Ti2NbB4 [Immm] was studied in PET-MAD-S 1.6 (machine-learned potential), where its lowest optical phonon at the zone centre (negative if imaginary) equals 223.4 cm⁻¹. Hf$_3$Pt$_2$PdAl$_3$ [P$\bar{6}$2m] was studied in hybrid DFT (HSE06), where its lowest optical phonon at the zone centre (negative if imaginary) equals 103.7 cm⁻¹. Within DFT-PBEsol, InAl$_2$Sb$_3$ [Imm2] is found to have a lowest optical phonon at the zone centre (negative if imaginary) of 47.81 cm⁻¹. V$_3$Ga [P6$_3$/mmc] was studied in DFT (LDA), where its lowest optical phonon at the zone centre (negative if imaginary) equals -187.0 cm⁻¹. Sr$_2$GaNbO$_6$ [I4/m] was studied in DFT-PBEsol, where its lowest optical phonon at the zone centre (negative if imaginary) equals 24.42 cm⁻¹, its mean electronic relative permittivity equals 4.795, its long-wavelength refractive index (mean over directions) equals 2.190 and its birefringence (extraordinary less ordinary index) equals 0.013. Within vdW-DF-C09, LiNbIrGa [F-43m] is found to have a lowest optical phonon at the zone centre (negative if imaginary) of 181.6 cm⁻¹. MnSnCl$_6$ [P312] was studied in MACE-MPA-0 (machine-learned potential) (remark: not the ground state), where its lowest optical phonon at the zone centre (negative if imaginary) equals 81.64 cm⁻¹. Within PET-OMAD-S (machine-learned potential), Mg6TiO8 [Fm-3m] (-1% uniaxial strain along [001]) is found to have a lowest optical phonon at the zone centre (negative if imaginary) of 192.9 cm⁻¹. GaPd$_6$Te [P4/mmm] was studied in DFT-PBEsol, where its lowest optical phonon at the zone centre (negative if imaginary) equals 63.55 cm⁻¹. Mo$_2$RhAl [P4/mmm] was studied in DFT-PBEsol, where its lowest optical phonon at the zone centre (negative if imaginary) equals 135.4 cm⁻¹. Within DFT (r2SCAN), Au$_3$NO$_3$Se [R3c] is found to have a lowest optical phonon at the zone centre (negative if imaginary) of 38.21 cm⁻¹. Within DFT-PBEsol, Sn$_3$Si$_2$GeN$_8$ [Cm] is found to have a lowest optical phonon at the zone centre (negative if imaginary) of 99.05 cm⁻¹. In$_3$Ga$_2$BAs$_6$ [P3m1] was studied in PET-OMAD-S (machine-learned potential), where its lowest optical phonon at the zone centre (negative if imaginary) equals 28.50 cm⁻¹. SnPb4CGe4 [I-4m2] was studied in SevenNet-l3i5 (machine-learned potential), where its lowest optical phonon at the zone centre (negative if imaginary) equals 20.45 cm⁻¹. Within vdW-DF2, CdHg4S5 [I-4] is found to have a lowest optical phonon at the zone centre (negative if imaginary) of 20.64 cm⁻¹. antifluorite Mg2Sn [Fm-3m] was studied in DFT-PBEsol, where its lowest optical phonon at the zone centre (negative if imaginary) equals 190.8 cm⁻¹.